Simulation summary

| Compound | Symmetry | System | Method | Result |
|---|---|---|---|---|
| boron monoselenide (BSe) | R3̄m | 2D form, 2 monolayers | r2SCAN+rVV10 | cleavage energy 0.29 J/m^2 |
| BaPbHf₂O₆ | Amm2 | Ga_Pb defect, 1 out of 4 | r²SCAN | total spin moment m_s of the cell 1 μB; maximum local spin moment 0.228 μB |
| HCdOF(010) slab | Pmn2₁ | film 11.0 angstroms in thickness | DFT-LDA | CBM depth below vacuum 5.16 eV |
| ZrPdGe | P21/m | (010) surface, 7.9 Å film | v2-sregTM | work function Φ 4.36 eV |